(0001) surface of β-Si<sub>3</sub>N<sub>4</sub> covered by 6.0 NH<sub>2</sub> and 6.0 NH per nm², reaction N-H* + N-SiH2Cl* → (N)2SiH2* + HCl (later ligand exchange; following N-H* + SiH2Cl2 → N-SiH2Cl* + HCl; the grafted Si is bonded to one NH of the surface), 1.50 nm² simulation cell by RPBE//r2SCAN+rVV10 (remark: not checked against measurements) → energy change of reaction to the separated products at the most favorable site identified 1.13 eV
reaction CNC(CH₃)NCHO* + O* → CNC(CH₃)NCO* + OH* on the Ir(111) surface by RPBE//rev-vdW-DF2 (remark: not checked against measurements) → energy change of the surface reaction, each species adsorbed on its own -0.07 eV
BO* → B* + O* on Al/Ir-terminated IrAl(110) by rev-vdW-DF2 (remark: not checked against measurements) → energy change of the surface reaction, each species adsorbed on its own 0.95 eV
breakdown of CCHCHCO already adsorbed on rhodium (111) into CHCHC* and CO* by optB88-vdW//rev-vdW-DF2 (remark: not checked against measurements) → energy change of the surface reaction, each species adsorbed on its own -0.42 eV
the reaction MoO(C6H6)* → Mo(C6H6)* + O* on Mo(321) by rev-vdW-DF2 (remark: this method puts whole depositions too far uphill) → energy change of the surface reaction, each species adsorbed on its own 0.24 eV
LaF<sub>3</sub> surface with (0001) orientation, ligand transfer F* + Al(CH3)3 → CH3* + AlF(CH3)2, which hands CH3 to a top La atom (originally bonded to 9 F), in-plane supercell area: 1.33 nm2 by RPBE//r2SCAN+rVV10 (remark: not checked against measurements; the ligand ends on another atom) → reaction energy from the separated reactants to the separated products 1.03 eV, ΔE<sub>des</sub> of the gaseous product 0.19 eV
amorphous HfO2 with 6.7 OH per nm², reaction MoOF4 → MoOF3* + F*, 1.19 nm² cell by HSE06-D3(BJ)//r2SCAN+rVV10 (remark: not checked against measurements; one patch of a glass that a learned potential made; other bonds change too) → reaction energy with the products still adsorbed, referenced to the separated reactants -2.15 eV
fluorinated (-111)-oriented slab of monoclinic ZrO<sub>2</sub> with 18.0 × 10¹⁴ fluorine atoms per cm², ligand transfer F* + GaCl3 → Cl* + GaFCl2, which hands Cl to a top Zr atom (originally bonded to 5 F and 3 O), in-plane supercell area: 1.33 nm2 by RPBE//r2SCAN+rVV10 (remark: not checked against measurements; other bonds change too; the starting site has a lower form; the surface is metastable, as it has a lower form) → reaction energy from the separated reactants to the separated products 0.88 eV, ΔE from separated reactants to adsorbed products, prior to desorption 1.00 eV, ΔE<sub>des</sub> of the gaseous product -0.12 eV
cyclo[C(C(CH)(CH<sub>2</sub>))CCHC(CH<sub>3</sub>)CHCH](ads) + O(ads) → cyclo[C(C(CH)(CH<sub>2</sub>))CCHC(CH<sub>2</sub>)CHCH](ads) + OH(ads) on Ru(10-15) by optB88-vdW//rev-vdW-DF2 (remark: not checked against measurements) → energy change of the surface reaction, each species adsorbed on its own 0.03 eV
CoCl<sub>2</sub>_ads → CoCl_ads + Cl_ads on silicon-terminated CoSi<sub>2</sub>(111) by optB88-vdW//rev-vdW-DF2 (remark: this method puts whole depositions too far uphill) → energy change of the surface reaction, each species adsorbed on its own -0.04 eV
CH<sub>3</sub>CH<sub>2</sub>CHC* → CH<sub>3</sub>CHCHC* + H* on Co(0001) by rev-vdW-DF2 (remark: not checked against measurements) → energy change of the surface reaction, each species adsorbed on its own 0.00 eV
TiF<sub>4</sub>* + SiCl<sub>3</sub>* → TiF<sub>3</sub>* + SiCl<sub>3</sub>F* on C54-TiSi<sub>2</sub>(111) (Si termination) by r2SCAN+rVV10//rev-vdW-DF2 (remark: this method puts whole depositions too far uphill) → energy change of the surface reaction, each species adsorbed on its own -0.01 eV
α-cristobalite SiO<sub>2</sub> cut along the (101) plane and hydroxylated to 4.9 Q³ Si–OH groups per nm², etch step (*O)SnF3 + HF(g) + H2O(g) → *OH + H2O(g) + SnF4(g) (HF breaking the last Sn-O back bond, with H2O as the proton's relay; once the site has reacted with 2 HF; Sn in place of the reacting Si atom; the site also has a dative bond to *OH), lateral cell size: 1.63 nm² by RPBE//r2SCAN+rVV10 (remark: not checked against measurements) → net energy change from separated reactants to separated products at the best site located -0.19 eV
Ru(CH<sub>3</sub>C(CH<sub>2</sub>)CH<sub>3</sub>)Cl(CO)<sub>3</sub>* dissociation to RuCl(CO)<sub>3</sub>* and CH<sub>3</sub>C(CH<sub>2</sub>)CH<sub>3</sub>* on Al-terminated RuAl(100) by rev-vdW-DF2 (remark: this method puts whole depositions too far uphill) → energy change of the surface reaction, each species adsorbed on its own -0.69 eV
adsorbed H<sub>2</sub>O + adsorbed I → adsorbed HI + adsorbed OH on Si-terminated tetragonal MoSi<sub>2</sub>(112) by r2SCAN+rVV10//rev-vdW-DF2 (remark: not checked against measurements) → energy change of the surface reaction, each species adsorbed on its own 0.44 eV
SiClF_ads → SiF_ads + Cl_ads on silicon-terminated TaSi<sub>2</sub>(10-12) by rev-vdW-DF2 (remark: not checked against measurements) → energy change of the surface reaction, each species adsorbed on its own -0.62 eV